Computed values

With r²SCAN, we obtain for Sc6AlGaO2 [Fmmm] an electronic DOS in a window of about ±0.4 eV centered on the Fermi energy of 0.525 states/eV per atom, a GH of 41.08 GPa, a VRH Young's modulus of 108.1 GPa, an enthalpy of mixing ΔH_mix from the Pmmm end members Sc₃GaO and Sc₃AlO of 2.374 meV atom⁻¹, a Poisson's ratio (Voigt–Reuss–Hill average) of 0.316 and a longitudinal sound speed in the polycrystalline material of 6.258 km/s. Calculations on monoclinic Y₄Pt₆ZnPdCd₄ [Cm] with PET-MAD-S 1.6 (machine-learned potential) yield a GH of 34.34 GPa, a VRH Young's modulus of 92.90 GPa, a highest Γ-point phonon frequency of the simulation cell of 195.3 cm^-1, an enthalpy of mixing ΔH_mix from the P3m1 end members Y₂Pt₃PdCd₂ and Y₂Pt₃ZnCd₂ of -1.779 meV atom⁻¹, a Poisson's ratio (Voigt–Reuss–Hill average) of 0.353 and a longitudinal sound speed in the polycrystalline material of 3.685 km/s.